DFT results

formula & space group & system & method & remark & magnetization M [μB per atom] & measured \\
\hline
CoBr2 & P-3m1 & spins ferromagnetic & r²SCAN & - & 1.00 & - \\
cubic CoFe₂O₄ (cobalt ferrite) & Fd3̄m, no. 227 & biaxial ε∥ = -3%, (001) plane & PBEsol & - & 0.71 & unstrained CoFe2O4 (spinel, Fd-3m): saturation moment per atom = 0.529 μB (0 K) \\
tetragonal Co₃Ni₃Cd₂C₂ & P4mm, no. 99 & under biaxial strain of +1.5% in the (110) plane, other dimensions fixed & PBE & - & 0.14 & - \\
orthorhombic AgCuV₂O₆ & Cmcm, no. 63 & - & r²SCAN & - & 0.00 & - \\
sarcopside-type Ni₃P₂O₈ & P2₁/c, no. 14 & under uniaxial strain of +3% in the [010] direction & PBEsol & - & 0.46 & - \\
rhombohedral MnPdNi₂ & R3m, no. 160 & - & PBEsol & not the ground state; doubtful & 0.74 & - \\
rhombohedral Ti₁₃Cr₈Al₉ & R3m, no. 160 & - & PBE & - & 0.54 & - \\
Bi4CrAl7O18 & P2 & - & PBE+U & - & 0.10 & - \\